Simulation summary

Formula; System; Theory; Remark; Result
amorphous-phase Hf₂Si₂O₅N₂; reaction Si-O + HCl → Si-Cl + H-O of one molecule with one Si-O bond, at one 1.6 Å bond picked for a low transition state and for a low product, with the attacked Si bonded to 3 O and 1 N, and the leaving O to 1 Si and 1 Hf at an angle of 137° to the bond, in the product; r²SCAN+rVV10; "a learned potential made the glass; other bonds change too; the attacked bond doesn't fully break"; "interatomic distance from the attacked Si center to the leaving-group O 1.77 angstrom; distance between the attacked Si and the Cl of the molecule 2.24 angstrom; d(Cl_molecule–H_transferred) 3.57 angstrom; distance d(O–H) between the leaving and transferred atoms 0.98 angstrom"
amorphous SiO2 of ordinary density, built by bond switching; reaction Si-O + HCl → Si-Cl + H-O of one molecule with one Si-O bond, at one 1.62 Å bond picked for a low transition state, with the attacked Si bonded to 4 O, and the leaving O to 2 Si at an angle of 122° to the bond, with the molecule beside it, before it reacts; r²SCAN+rVV10; the glass is a bond-switching model; "interatomic distance from the attacked Si center to the leaving-group O 1.64 angstrom; distance between the attacked Si and the Cl of the molecule 3.50 angstrom; d(Cl_molecule–H_transferred) 1.29 angstrom; distance d(O–H) between the leaving and transferred atoms 1.88 angstrom"
organosilicate glass (SiCOH) in porous form (methyl:Si = 2:3, cell formula Si₂₇C₁₈O₄₅H₅₄); reaction Si-O + CH3OH → Si-OCH3 + H-O of one molecule with one Si-O bond, single typical site, bond length 1.61 Å, target Si coordination: 4 O, leaving O coordination: 2 Si, bond angle at O: 143°, molecule alongside but not yet reacted; r²SCAN+rVV10; the glass is a bond-switching model; "interatomic distance from the attacked Si center to the leaving-group O 1.60 angstrom; distance between the attacked Si and the O of the molecule 3.54 angstrom; d(O_molecule–H_transferred) 0.97 angstrom; distance d(O–H) between the leaving and transferred atoms 3.12 angstrom"
amorphous-phase Y₂Si₂O₇; reaction Si-O + HF → Si-F + H-O of one molecule with one Si-O bond, a single Si–O bond of 1.61 Å picked for a low-lying TS, where the attacked Si has 4 O neighbours and the leaving O has 1 Si and 2 Y, inclined at 88° and 141° to the bond, in the reacted structure; r²SCAN+rVV10; "a learned potential made the glass; other bonds change too; the molecule splits at another bond first; the attacked bond doesn't fully break"; "interatomic distance from the attacked Si center to the leaving-group O 1.75 angstrom; distance between the attacked Si and the F of the molecule 1.86 angstrom; d(F_molecule–H_transferred) 2.22 angstrom; distance d(O–H) between the leaving and transferred atoms 0.99 angstrom"
amorphous SiO_x (x = 1.75) in a supercell of composition Si₄₀O₇₀; reaction Si-O + HCl → Si-Cl + H-O of one molecule with one Si-O bond, at one 1.65 Å bond picked for a low transition state, with the attacked Si bonded to 3 O and 1 Si, and the leaving O to 2 Si at an angle of 135° to the bond, with the molecule beside it, before it reacts; r²SCAN+rVV10; the glass is a bond-switching model; "interatomic distance from the attacked Si center to the leaving-group O 1.65 angstrom; distance between the attacked Si and the Cl of the molecule 3.61 angstrom; d(Cl_molecule–H_transferred) 1.30 angstrom; distance d(O–H) between the leaving and transferred atoms 2.90 angstrom"
organosilicate glass (SiCOH) with one methyl group to each Si (modelled as Si22C22O33H66); reaction Si-O + CH3OH → Si-OCH3 + H-O of one molecule with one Si-O bond, at one 1.63 Å bond picked for a low product, with the attacked Si bonded to 4 O, and the leaving O to 2 Si at an angle of 128° to the bond, in the product; r²SCAN+rVV10; the glass is a bond-switching model; "interatomic distance from the attacked Si center to the leaving-group O 3.84 angstrom; distance between the attacked Si and the O of the molecule 1.64 angstrom; d(O_molecule–H_transferred) 1.97 angstrom; distance d(O–H) between the leaving and transferred atoms 0.97 angstrom"
methyl-terminated OSG (SiCOH) with Me/Si ≈ 0.33 (Si₃₀C₁₀O₅₅H₃₀ cell); reaction Si-O + CH3OH → Si-OCH3 + H-O of one molecule with one Si-O bond, molecule alongside, prior to cleavage of one 1.62 Å bond chosen for its low-lying saddle point, between the attacked Si (bonded to 4 O) and the leaving O (bonded to 2 Si, angle at O 122°); r²SCAN+rVV10; the glass is a bond-switching model; "interatomic distance from the attacked Si center to the leaving-group O 1.62 angstrom; distance between the attacked Si and the O of the molecule 5.58 angstrom; d(O_molecule–H_transferred) 0.97 angstrom; distance d(O–H) between the leaving and transferred atoms 5.22 angstrom"
amorphous-phase ZrSiO₄; reaction Si-O + H2 → Si-H + H-O of one molecule with one Si-O bond, single bond site chosen for a low-lying transition state (Si–O, 1.59 Å), Si attacked with 4 O bonded, O leaving with 1 Si and 1 Zr bonded at 126° to the bond, in the final (product) state; r²SCAN+rVV10; "a learned potential made the glass; other bonds change too; the attacked bond doesn't fully break"; "interatomic distance from the attacked Si center to the leaving-group O 1.73 angstrom; r(Si_attacked–H_mol) for the molecule's attacking atom 1.64 angstrom; r(attacking H···transferred H) 2.31 angstrom; distance d(O–H) between the leaving and transferred atoms 0.99 angstrom"